BLYP gives a Hf-for-Pt substitution (Hf_Pt) (next to 12 Pt) in Pt7Cu in Fm-3m, No. 225 (1 of 28 replaced) a density of states within about 0.4 eV of the Fermi energy of 1.049 states/eV per atom.

HSE06+D3(BJ) gives ZrTaSeTe3 in P3m1, No. 156 a density of states within about 0.4 eV of the Fermi energy of 0.350 states/eV per atom.

WC predicts that a neutral Au vacancy (V_Au) in Y3Au2Ag in P4/mmm, No. 123 (simulation box of 24 atoms) has a density of states within about 0.4 eV of the Fermi energy of 0.790 states/eV per atom.

r2SCAN gives a neutral Si vacancy (4-fold site) in YIrPtSi2 in P4/nmm (40-atom cell) a density of states within about 0.4 eV of the Fermi energy of 0.333 states/eV per atom.

r2SCAN+rVV10 predicts that a neutral Co vacancy (V_Co) in HfCoAs in Pnma, No. 62 (simulation box of 24 atoms) has a density of states within about 0.4 eV of the Fermi energy of 0.448 states/eV per atom.

PBEsol gives Ni substituting for Cu (next to 10 Cu and 2 Ir) in IrCu7 in Fm-3m (1 in 28) a density of states within about 0.4 eV of the Fermi energy of 0.554 states/eV per atom.

SCAN+rVV10 predicts that Pd substituting for Rh in Ca2Rh3P in R-3m (1 in 12) has a density of states within about 0.4 eV of the Fermi energy of 0.449 states/eV per atom.

HSE06 gives a neutral Se vacancy (V_Se) (site 3 of 3) in LaY4Se5 in R-3m, No. 166 (simulation box of 30 atoms) a density of states within about 0.4 eV of the Fermi energy of 0.447 states/eV per atom.

revTPSS predicts that NbRh3 in Pm-3m has a density of states within about 0.4 eV of the Fermi energy of 0.610 states/eV per atom.

MS-PBEl predicts that neutral antisite Sb on the Bi sublattice (Sb_Bi) in Ca4Bi2Sb in I-42d, No. 122 (simulation box of 28 atoms) has a density of states within about 0.4 eV of the Fermi energy of 0.583 states/eV per atom.

PBEsol gives a neutral Rh vacancy (V_Rh) in Zr2RhPt3Si4 in P-4m2, No. 115 (simulation box of 40 atoms) a density of states within about 0.4 eV of the Fermi energy of 0.296 states/eV per atom.

r2SCAN+SOC gives CaZr5N6 in C2/m, No. 12 a density of states within about 0.4 eV of the Fermi energy of 0.263 states/eV per atom.

HSE06 gives HfTiIr2Co2Zn2 in P-4m2, No. 115 a density of states within about 0.4 eV of the Fermi energy of 0.133 states/eV per atom.

SG4 predicts that a Bi-for-Ca substitution (Bi_Ca) in SrCaNb2O6 in I-42m, No. 121 (1 of 4 replaced) has a density of states within about 0.4 eV of the Fermi energy of 0.333 states/eV per atom.

r2SCAN gives a Zn-for-Al substitution (Zn_Al) in Zr2AlSi2 in P-1, No. 2 (1 of 6 replaced) a density of states within about 0.4 eV of the Fermi energy of 0.390 states/eV per atom.

r2SCAN+SOC predicts that a Sn-for-Zr substitution (Sn_Zr) in ZrSi2 (zirconium disilicide) in C2/c, No. 15 (1 of 10 replaced) has a density of states within about 0.4 eV of the Fermi energy of 0.237 states/eV per atom.

HSE06 gives W substituting for V (site 1 of 5) in V11Ru in C2/m (1 in 22) a density of states within about 0.4 eV of the Fermi energy of 0.937 states/eV per atom.

PBEsol predicts that Ti5In2Sb in I4/mmm, No. 139 has a density of states within about 0.4 eV of the Fermi energy of 0.933 states/eV per atom.

LDA gives a Zr-for-Ti substitution (Zr_Ti) in Ti2NbSi2 in P4/mbm, No. 127 (1 of 12 replaced) a density of states within about 0.4 eV of the Fermi energy of 0.530 states/eV per atom.

vdW-DF2 gives Sr3Si5 in P31m, No. 157 a density of states within about 0.4 eV of the Fermi energy of 0.297 states/eV per atom.

PBEsol gives a Zr-for-Ti substitution (Zr_Ti) (next to 12 Mn and 4 Ti) in Ti3Mn8Ga in P3m1, No. 156 (1 of 9 replaced) a density of states within about 0.4 eV of the Fermi energy of 1.131 states/eV per atom.

MS0 gives a Hg-for-Ga substitution (Hg_Ga) in Ba2RuIrGa6 in Fm-3m, No. 225 (1 of 24 replaced) a density of states within about 0.4 eV of the Fermi energy of 0.387 states/eV per atom.

PBEsol predicts that a Sn-for-Si substitution (Sn_Si) in Heusler Co2FeSi (1 of 8 replaced) has a density of states within about 0.4 eV of the Fermi energy of 1.069 states/eV per atom, a spin polarization near the Fermi level of -64.55 %, a net magnetic moment of the simulation cell (spin only) of 42.18 μB and a maximum site-projected spin moment of 2.754 μB.

PBEsol gives Ba3FeSb2O6 in P-3m1 (remark: not the ground state) a density of states within about 0.4 eV of the Fermi energy of 0.433 states/eV per atom, a spin polarization near the Fermi level of -52.80 %, a G_H of 37.32 GPa, an aggregate Young's modulus Y (VRH) of 97.45 GPa, an elastic modulus C11 of 152.2 GPa and an elastic modulus C12 of 63.26 GPa.

LDA predicts that Mo3Si5C8 in R3m, No. 160 has a density of states within about 0.4 eV of the Fermi energy of 0.368 states/eV per atom.

HSE06 predicts that Co3Ni2ZnSi9 in C2, No. 5 (intermediate defect pair) has a density of states within about 0.4 eV of the Fermi energy of 0.257 states/eV per atom.

HLE17 predicts that neutral antisite Se on the Mo sublattice (Se_Mo) (site 1 of 3) in NbMo3S4Se4 in Pmm2, No. 25 (simulation box of 24 atoms) has a density of states within about 0.4 eV of the Fermi energy of 0.495 states/eV per atom.

HSE06 predicts that PdCu5 in Cmmm, No. 65 has a density of states within about 0.4 eV of the Fermi energy of 0.222 states/eV per atom.

PBEsol predicts that Ag substituting for Mn in B2 NiMn in Pm-3m (1 in 16) has a density of states within about 0.4 eV of the Fermi energy of 0.753 states/eV per atom, a spin polarization near the Fermi level of -32.68 %, a net magnetic moment of the simulation cell (spin only) of 64.82 μB and a maximum site-projected spin moment of 3.472 μB.

PBEsol gives a neutral Hf vacancy (V_Hf) (4-fold site) in Hf5Pt3 in I4/mcm, No. 140 (simulation box of 32 atoms) a density of states within about 0.4 eV of the Fermi energy of 1.047 states/eV per atom.

AM05 gives neutral B in an interstitial position (B_i) in YbNi2Ge2 in I4/mmm, No. 139 (simulation box of 25 atoms) a density of states within about 0.4 eV of the Fermi energy of 0.593 states/eV per atom.

r2SCAN gives Pt8In2P in P4/mmm, No. 123 a density of states within about 0.4 eV of the Fermi energy of 0.441 states/eV per atom.